Computed values

Q: What does AM05 give for SrLaPt2As2 (space group P-3m1)?
A: The mean density of states in a window of roughly ±0.2 eV centred on EF is 0.333 states/eV per atom.

Q: What does LDA give for the neutral scandium vacancy (V(Sc)) (7-fold site) in CsSc3Cu2Te6 (space group C2/m, monoclinic) (36-atom supercell)?
A: The calculated energy gap between occupied and unoccupied states is 0.000 eV.

Task: estimate the r2SCAN result for the (010) surface of Co3Si (space group Cmcm) (11.0 Å film).
Answer: γ_surf 2.3 J/m2

Q: What does MEAM (force field) give for MnFe2Co (space group P-6m2)?
A: The frequency of the lowest Γ-point optical mode (negative values denote imaginary frequencies) is 85.10 cm⁻¹.

Task: estimate the HSE06 result for MgS (space group Cmc21, orthorhombic).
Answer: bulk modulus 60 GPa
As measured, MgS (Fm-3m) has a bulk modulus of 78.9 GPa.

Q: What does WC give for a CsBr3(001) slab (space group Pnma, orthorhombic) (14.3 Å slab)?
A: The ionization energy is 6.5 eV.

Task: estimate the PBEsol+DMFT result for a MgCo5Ga4(110) slab (space group P4/mmm, tetragonal) (4.1 Å slab).
Answer: calculated Eg 0.0 eV

Task: estimate the v2-sregTM result for the (100) surface of Ti2Ga5 (space group P4/mbm) (9.0 Å film).
Answer: mean density of states in a window of roughly ±0.2 eV centred on EF 0.825 states/eV per atom